Simulation summary

- free-standing (001) slab of monoclinic (P21/c) ZrO2 with 6 cation layers, 1 Si (on Zr) per 54 Å² 2×1 cell, clean faces, dopants in the first cation layer: PBEsol on r²SCAN+rVV10 geometries (remark: the same calculation in r2SCAN+rVV10 missed its lab check; the doped film is only metastable with the dopants in the middle) E_seg(Si) relative to a mid-film site (negative means segregation is preferred) -1.958 eV per Si
- a free-standing (111) film of 6 cation layers cut from monoclinic (P21/c) HfO2, bare, doped with 1 Si for Hf per 49 Å² cell, dopants in the outermost cation layer: one-shot HSE06 on r²SCAN+rVV10 orbitals and geometries (remark: the same calculation in r2SCAN+rVV10 missed its lab check) E_seg(Si) relative to a mid-film site (negative means segregation is preferred) -1.871 eV per Si